Calculated properties

r2SCAN+rVV10 gives the reaction O-SiH3* + tBuOH → O-SiH2(OtBu)* + H2 (co-reactant's ligand exchange; following O-H* + SiH3(NiPr2) → O-SiH3* + HNiPr2; the grafted Si is bonded to one O of the surface) on α-cristobalite SiO$_2$(101) slab with 4.9 single Si–OH groups per square nanometer of surface (calculated in a cell of 1.63 square nanometers) an E$_{HOMO}$ (slab, vs. vacuum, after reaction, any gas product removed) of -7.10 eV, a lowest unoccupied eigenvalue of the final-state slab (E$_{vac}$ = 0, any gas-phase product removed) of -1.13 eV and a difference in surface-normal dipole per cell, reacted surface without any gaseous product minus the step's starting surface (positive towards the vacuum) of 0.30 e Å.